amorphous Al2O3 with 7.2 OH/nm², reaction [C6H5N]H* + MoO2Cl2 → [C6H5N]MoO2Cl* + HCl at a full inhibitor layer of aniline (bound by aniline + OH* → C6H6N* + H2O; 4.5 per nm²), less one molecule per cell,, 1.11 nm² cell, gas at 10 Pa by transition-state theory on r2SCAN+rVV10 (remark: not checked against measurements; one patch of a glass that a learned potential made; the slab has a lower form; with estimated vibrations) => log10 of the net rate per site in s⁻¹, ignoring competing reactions (250 °C) -1.8, log10 of the net rate per site in s⁻¹, ignoring competing reactions (400 °C) -1.7, log10 of the net rate per site in s⁻¹, ignoring competing reactions (550 °C) -1.6
amorphous SiO2 with a methylated surface, used as a model of SiOCH, having 2.8 Si-CH3 and 1.4 OH per square nanometer, reaction [C4H9O3P]H* + HfCl4 → [C4H9O3P]HfCl3* + HCl at a full inhibitor layer of butylphosphonic acid (bound by BuPO3H2 + OH* → PC4H10O3* + H2O; 0.7 per nm²), 1.45 nm² cell, gas at 10 Pa by transition-state theory on rev-vdW-DF2//r2SCAN+rVV10 (remark: not checked against measurements; a chelated product may be lower; no saddle was found; one patch of a glass that a learned potential made; the products lie above the transition state; the slab may have a lower form; with estimated vibrations) => log10 of the net rate per site in s⁻¹, ignoring competing reactions (150 °C) 2.6, log10 of the net rate per site in s⁻¹, ignoring competing reactions (250 °C) 4.1, log10 of the net rate per site in s⁻¹, ignoring competing reactions (350 °C) 4.0
amorphous HfO2 with 6.7 OH per nm², reaction O-[C3H9Si]* + MoCl5 → O-MoCl4* + [C3H9Si]Cl at a full inhibitor layer of (dimethylamino)trimethylsilane (bound by SiMe3(NMe2) + H* → SiC3H9* + C2H7N; 2.5 per nm²), 1.19 nm² cell, gas at 10 Pa by transition-state theory on rev-vdW-DF2//r2SCAN+rVV10 (remark: not checked against measurements; an unconfirmed saddle; one patch of a glass that a learned potential made; other bonds change too; with estimated vibrations) => log10 of the net rate per site in s⁻¹, ignoring competing reactions (250 °C) -11.0, log10 of the net rate per site in s⁻¹, ignoring competing reactions (400 °C) -9.0, log10 of the net rate per site in s⁻¹, ignoring competing reactions (550 °C) -7.7
clean (0001) facet of Ru, reaction RuO4 → RuO3* + O* at a full inhibitor layer of 1,3-dimethylimidazol-2-ylidene (bound by IMe → C5H7N2* + ½ H2; 3.8 per nm²), less one molecule per cell,, 1.57 nm² cell, gas at 10 Pa by transition-state theory on r2SCAN+rVV10 (remark: not checked against measurements; a structure isn't fully relaxed; from a constrained structure, not a true saddle; other bonds change too; with estimated vibrations) => log10 of the net rate per site in s⁻¹, ignoring competing reactions (150 °C) 4.3, log10 of the net rate per site in s⁻¹, ignoring competing reactions (250 °C) 4.3, log10 of the net rate per site in s⁻¹, ignoring competing reactions (350 °C) 4.2
clean (110) facet of W, reaction Mo(cht)(CO)3 → C10H7MoO3* + H* (by C-H scission; Mo(cht)(CO)3 = tricarbonyl(cycloheptatriene)molybdenum) at a full inhibitor layer of aniline (bound by aniline → C6H6N* + ½ H2; 2.0 per nm²), less one molecule per cell,, 1.48 nm² cell, gas at 10 Pa by transition-state theory on r2SCAN+rVV10 (remark: not checked against measurements; with estimated vibrations) => log10 of the net rate per site in s⁻¹, ignoring competing reactions (150 °C) 4.2, log10 of the net rate per site in s⁻¹, ignoring competing reactions (250 °C) 4.1, log10 of the net rate per site in s⁻¹, ignoring competing reactions (350 °C) 4.1
TiN(111), with a full layer of O in the places of the next N, and H on one O in three, reaction O-H* + MoCp2H2 → O-MoH(C5H5)2* + H2 (MoCp2H2 = bis(cyclopentadienyl)dihydridomolybdenum), 0.93 nm² cell, gas at 10 Pa by transition-state theory on optB88-vdW//r2SCAN+rVV10 (remark: r2SCAN+rVV10 missed its lab check on sticking probabilities; from a constrained structure, not a true saddle; with estimated vibrations) => log10 of the net rate per site in s⁻¹, ignoring competing reactions (150 °C) -1.8, log10 of the net rate per site in s⁻¹, ignoring competing reactions (250 °C) -1.5, log10 of the net rate per site in s⁻¹, ignoring competing reactions (350 °C) -1.4, log10 of the net rate per site in s⁻¹, ignoring competing reactions (450 °C) -1.3
amorphous TiO2 with 4.1 OH per nm², carrying the product of O-H* + MoCl5 → O-MoCl4* + HCl, reaction MoCl4* + H2 → MoHCl3* + HCl, 1.46 nm² cell, gas at 10 Pa by transition-state theory on optB88-vdW//r2SCAN+rVV10 (remark: not checked against measurements; one patch of a glass that a learned potential made) => log10 of the net rate per site in s⁻¹, ignoring competing reactions (150 °C) -13.8, log10 of the net rate per site in s⁻¹, ignoring competing reactions (250 °C) -10.1, log10 of the net rate per site in s⁻¹, ignoring competing reactions (350 °C) -7.6, log10 of the net rate per site in s⁻¹, ignoring competing reactions (450 °C) -5.8
a-Si3N4 with an areal density of 4.3 per nm² for NH2 and 4.3 per nm² for NH, reaction N-H* + Ru(EtCp)2 → N-Ru(EtCp)* + EtCpH (Ru(EtCp)2 = bis(ethylcyclopentadienyl)ruthenium) at a full inhibitor layer of methanesulfonic acid (bound by MeSO3H + NH2* → CH3SO3* + NH3; 3.4 per nm²), less one molecule per cell,, 1.16 nm² cell, gas at 10 Pa by transition-state theory on rev-vdW-DF2//r2SCAN+rVV10 (remark: not checked against measurements; a spectator ligand has slipped on or left its metal; an unconfirmed saddle; its edge-sharing tetrahedra may be unusually reactive; one patch of a glass that a learned potential made; the separated products may be too high; the slab has a lower form; with estimated vibrations) => log10 of the net rate per site in s⁻¹, ignoring competing reactions (150 °C) -31.2, log10 of the net rate per site in s⁻¹, ignoring competing reactions (250 °C) -25.5, log10 of the net rate per site in s⁻¹, ignoring competing reactions (350 °C) -21.6